Computed values

[r2SCAN] Sc3Ge2S (Immm): Bader partial charge averaged over Sc sites = 1.60 e, Bader partial charge averaged over Ge sites = -1.65 e, Bader partial charge averaged over S sites = -1.49 e
[r2SCAN] Pd13Sn2 (P-1): distance between nearest palladium atoms = 2.77 Å, NN Pd–Sn separation = 2.78 Å